Calculated properties

- Ba2MoWO8 in I-4: LDA+U V/N 15.7 Å3/atom